Computed values

Ag₂WO₄ in P1 by at 0 K, r2SCAN => largest component of the clamped Pockels tensor 19.17 pm/V, constant-strain EO figure of merit n³r in the most favorable direction 229.1 pm/V, largest clamped electro-optic figure of merit n³r/ε with ε along the field 12.11 pm/V
βII-Li₃VO₄ by at 0 K, r2SCAN => largest component of the clamped Pockels tensor 0.63 pm/V, maximum clamped electro-optic figure of merit n³r 3.4 pm/V, clamped n³r/ε in the optimal direction (ε parallel to the applied field) 0.53 pm/V
MoTeO5 in P21 by at 0 K, r2SCAN+rVV10 => largest component of the clamped Pockels tensor 17.49 pm/V, maximum clamped electro-optic figure of merit n³r 172.9 pm/V, clamped n³r/ε in the optimal direction (ε parallel to the applied field) 12.00 pm/V
CsGaSbBr₇ in Pnma by at 0 K, the Pockels tensor => largest component of the clamped Pockels tensor 0.00 pm/V, clamped n³r/ε in the optimal direction (ε parallel to the applied field) 0.00 pm/V, maximum clamped electro-optic figure of merit n³r 0.00 pm/V